Computed values

compound	symmetry	case	method	density of states within about 0.4 eV of the Fermi level [states/eV per atom]
Al8C3N4	R-3m	Si substituting for C (6-fold site), 1 in 9	DFT (PBEsol)	0.111
GaAl2B2P3N2	Imm2	-	r2SCAN meta-GGA	0.075
In4AsSb3	P3m1	-	HSE06 hybrid DFT	0.039
Ta2Ti3Nb4	Fmmm	-	optB88-vdW	1.603